At the HSE06 with spin–orbit coupling level, the CdTe0.6875S0.3125/AlSb heterojunction on a (110) AlSb substrate shows a valence band lineup (first layer measured from the second layer) of -0.520 eV, a calculated band gap Eg of the first layer of 1.13 eV and a calculated band gap Eg of the second layer of 1.54 eV.

According to a dielectric-dependent hybrid with spin–orbit coupling, the SrSn0.5Zr0.5O3/KTaO3 heterojunction on a (001) SrSn0.5Zr0.5O3 substrate has a valence band lineup (first layer measured from the second layer) of -0.666 eV, a calculated band gap Eg of the first layer of 6.70 eV and a calculated band gap Eg of the second layer of 3.59 eV.

At the HSE06 with spin–orbit coupling level, the Si0.5Ge0.375Sn0.125/Ge0.96875Si0.03125 heterojunction on a (001) Ge substrate shows a valence band lineup (first layer measured from the second layer) of -0.233 eV, a calculated band gap Eg of the first layer of 0.813 eV and a calculated band gap Eg of the second layer of 0.733 eV.

At the a dielectric-dependent hybrid with spin–orbit coupling level, Sr0.5Ca0.5Hf0.25Sn0.75O3/LaScO3 on BaSn0.5Ge0.5O3(001) shows a valence band lineup (first layer measured from the second layer) of -0.697 eV, a calculated band gap Eg of the first layer of 5.42 eV and a calculated band gap Eg of the second layer of 6.18 eV.

At the HSE06 with spin–orbit coupling level, the Zn0.625Cd0.375S0.5625Se0.4375/In0.1875Al0.4375Ga0.375As0.6875P0.3125 heterojunction on a (110) GaAs substrate shows a valence band lineup (first layer measured from the second layer) of -0.961 eV, a calculated band gap Eg of the first layer of 2.27 eV and a calculated band gap Eg of the second layer of 1.95 eV.

At the a dielectric-dependent hybrid with spin–orbit coupling level, β-Al0.25Ga1.75O3/β-Al1.5Ga0.5O3 on β-Al0.25Ga1.75O3(010) (remark: this method failed a lab check: barrier for holes) shows a valence band lineup (first layer measured from the second layer) of 0.178 eV.

According to HSE06 with spin–orbit coupling, the GaAs/Mg0.8125Cd0.1875S heterojunction on a (110) Ge substrate has a valence band lineup (first layer measured from the second layer) of 2.23 eV, a calculated band gap Eg of the first layer of 1.31 eV and a calculated band gap Eg of the second layer of 3.82 eV.

At the HSE06 with spin–orbit coupling level, the Ga0.5625Al0.4375As/Ge heterojunction on a (110) GaAs substrate shows a valence band lineup (first layer measured from the second layer) of -0.875 eV, a calculated band gap Eg of the first layer of 1.92 eV and a calculated band gap Eg of the second layer of 0.711 eV.

At the a dielectric-dependent hybrid with spin–orbit coupling level, β-Al1.25Ga0.75O3/β-AlGaO3 on β-AlGaO3(−201) (remark: this method failed a lab check: barrier for holes) shows a valence band lineup (first layer measured from the second layer) of -0.0984 eV.

At the HSE06 with spin–orbit coupling level, the ZnTe0.5625S0.4375/AlSb0.375As0.625 heterojunction on a (110) AlSb0.375As0.625 substrate shows a valence band lineup (first layer measured from the second layer) of -0.432 eV, a calculated band gap Eg of the first layer of 1.86 eV and a calculated band gap Eg of the second layer of 1.57 eV.

According to a dielectric-dependent hybrid with spin–orbit coupling, K0.5Na0.5TaO3/Ba0.5Ca0.5TiO3 on BaTiO3(001) has a valence band lineup (first layer measured from the second layer) of -0.355 eV, a calculated band gap Eg of the first layer of 3.85 eV and a calculated band gap Eg of the second layer of 3.30 eV.

According to a dielectric-dependent hybrid with spin–orbit coupling, the KNbO3/LaScO3 heterojunction on a (001) LaScO3 substrate has a valence band lineup (first layer measured from the second layer) of 0.278 eV, a calculated band gap Eg of the first layer of 2.79 eV and a calculated band gap Eg of the second layer of 6.17 eV.

According to a dielectric-dependent hybrid with spin–orbit coupling, the β-Ga1.5In0.5O3/β-Ga1.75In0.25O3 heterojunction on a (001) β-Ga1.75In0.25O3 substrate (remark: this method failed a lab check: barrier for holes) has a valence band lineup (first layer measured from the second layer) of 0.0532 eV.

At the a dielectric-dependent hybrid with spin–orbit coupling level, the Ba0.5Pb0.5Zr0.25Hf0.75O3/SrZrO3 heterojunction on a (001) Ba0.5Pb0.5Zr0.25Hf0.75O3 substrate shows a valence band lineup (first layer measured from the second layer) of 0.737 eV, a calculated band gap Eg of the first layer of 4.45 eV and a calculated band gap Eg of the second layer of 5.90 eV.

At the a dielectric-dependent hybrid with spin–orbit coupling level, the SrSn0.5Zr0.5O3/LaY0.75Sc0.25O3 heterojunction on a (001) BaSnO3 substrate shows a valence band lineup (first layer measured from the second layer) of -0.519 eV, a calculated band gap Eg of the first layer of 6.46 eV and a calculated band gap Eg of the second layer of 6.69 eV.

At the a dielectric-dependent hybrid with spin–orbit coupling level, the K0.5Na0.5Nb0.75Sb0.25O3/CaSnO3 heterojunction on a (001) BiAl0.25Sc0.75O3 substrate shows a valence band lineup (first layer measured from the second layer) of 0.675 eV, a calculated band gap Eg of the first layer of 3.29 eV and a calculated band gap Eg of the second layer of 4.93 eV.